Computed values

r²SCAN predicts that Ba$_{8}$Ru$_{7}$O$_{24}$ (P$\bar{3}$m1) has a formation energy of -2.06 eV per atom.

r²SCAN gives Y$_{6}$WO$_{12}$ (R$\bar{3}$) a density of 5.89 g/cm³, an energy above competing phases of -9 meV/atom and a cohesive energy of 7.14 eV/atom. In the lab, Y6WO12 (Fm-3m) shows a density of 6000 kg/m³.

r²SCAN gives the (001) surface of RbB4CN3 (Cmcm) (remark: may be polar) a surface energy of 0.57 J/m².

r²SCAN gives CuAl$_{3}$PN$_{5}$ (041) (C222$_{1}$) (remark: may be polar) a surface energy of 2.48 J/m².

r2SCAN+U gives SrCo2O4 (P21/m) a formation energy of -1.78 eV per atom.

r2SCAN+U predicts that Na$_{4}$Fe$_{5}$Ge$_{7}$O$_{24}$ (P1) has a largest atomic moment of 3.98 μB, a magnetisation of 0.00 T and a lead of parallel spins over the best other order of -69 meV per magnetic atom.

HSEsol predicts that Ag2PbMgSe4 (I-4) has a calculated band gap of 0.53 eV.

r²SCAN predicts that an interstitial H atom in Y$_{2}$PdGa (Imma) has a binding energy of one added H atom of 0.66 eV, a volume that one added H atom takes up of 0.2 Å³ and a change of the cell's net moment with one H atom added of 0.00 μB.

r²SCAN gives LuWN$_{3}$ (Pbcn) a formation energy of -1.18 eV per atom.

HSE gives ordered Na$_{2}$Ba$_{0.5}$Sr$_{0.5}$O$_{2}$ (P$\bar{3}$m1) a calculated least direct gap of 4.30 eV and a calculated band gap with spin-orbit coupling of 4.23 eV.

r²SCAN gives Co$_{3}$Ir$_{5}$ (C2/c) a volume of 13.1 Å³ per atom.

r2SCAN+rVV10 predicts that UNF3 (R-3c) has a shear modulus of 77 GPa and a Young's modulus of 183 GPa.

r²SCAN predicts that Cs$_{3}$TlGa$_{4}$Te$_{8}$ (P2) has a magnetic moment of 0.00 μB per atom.

r2SCAN+rVV10 gives Cu$_{2}$HgSiTe$_{4}$ (Pnma) a magnetic moment of 0.00 μB per atom.

r²SCAN gives Y$_{2}$Cu$_{5}$Be$_{2}$Al$_{3}$ (Pmmn) a calculated band gap of 0.00 eV.

r²SCAN predicts that HfFe6Ge6 (Immm) (elements: metals) has an energy of the cheapest swap of two unlike atoms of 2.27 eV.

r2SCAN+rVV10 predicts that SiTeS (11$\bar{1}$) (Cc) (remark: may be polar) has a surface energy of 0.59 J/m².

r2SCAN+rVV10 gives AgInGa$_{4}$Se$_{8}$ (P1) a volume of 25.3 Å³ per atom.

r²SCAN predicts that the (001) surface of LaCoSi (P4/nmm) (remark: on (001), nearest to La and Si) has an energy of CH4's fragments side by side in r2SCAN of 0.46 eV.

r2SCAN+rVV10 predicts that the (001) surface of TaMoSe (P4/nmm) has a surface energy of 0.27 J/m².

r²SCAN gives CsAg$_{2}$AsSe$_{3}$S (Ama2) a volume of 32.5 Å³ per atom.

r2SCANh predicts that Rb$_{11}$Hg(COS)(OCN)$_{11}$ (P1) has a magnetic moment of 0.00 μB per atom.

r²SCAN predicts that Ca3GaO (Pm-3m) (no spin) has a volume of 21.7 Å³ per atom.

r2SCAN+U predicts that the neutral O vacancy in ZnNiGeO$_{4}$ (P4$_{1}$22) has a change of the net moment by a vacancy of 0.00 μB.

RPBE predicts that Ca$_{6}$Lu$_{4}$CoNi$_{15}$GaSi$_{3}$ (100) (P$\bar{1}$) has an adsorption energy of N by RPBE of -0.89 eV.

HSE06+D3 gives Bi$_{6}$Cu$_{2}$ThO$_{8}$Br$_{8}$ (I4/mmm) a calculated least direct gap of 1.69 eV, a calculated band gap with spin-orbit coupling of 1.24 eV, a density of 8.13 g/cm³ and an energy above competing phases of 16 meV/atom.

DFT-LDA gives Th2NiN (Cmcm) a formation energy of -0.99 eV per atom.

r²SCAN gives the (100) surface of TaNi5PtTe2 (C2/m) an adsorption energy of whole H2O in r2SCAN of -0.16 eV.

r2SCAN+rVV10 gives the (100) surface of InTeI (P21/c) an ionization energy of 6.35 eV.

r²SCAN gives ZrTa2Al2C2 (R-3m) a bulk modulus of 168 GPa.

GGA-PBEsol predicts that YPt (P6$_{3}$/mmc) has a volume of 22.9 Å³ per atom.

r2SCAN+rVV10, with faces that a learned potential relaxed and DFT didn't predicts that Cs$_{2}$SnTe$_{3}$ (Cmce) has a formation energy of a 5 nm particle, from slabs that a learned potential relaxed and DFT didn't of -0.782 eV per atom.